HSE06 ΔSCF on r2SCAN geometries gives an O atom (of a hydroxyl; neighbours Ga at 1.93 Å (which has 4 O), In at 2.22 Å (5 O); H at 0.974 Å; 0.97 Å from the defect) at interstitial H (charge -1; as a hydroxyl; nearest metals In at 2.6 Å, Ga at 2.6 Å, Ga at 3.1 Å, In at 3.3 Å and Ga at 3.4 Å) in low-density a-InGaZnO4 model with ρ = 5.53 g·cm⁻³ (remark: a learned potential made the glass; metals trap two of the electrons, and in HSE06 such forms are almost never as stable as charge +1; without the cell's charged background, about 0.2 eV higher per unit of positive charge) a ΔE_B(O 1s) with respect to the pristine-film O average of 2.09 eV.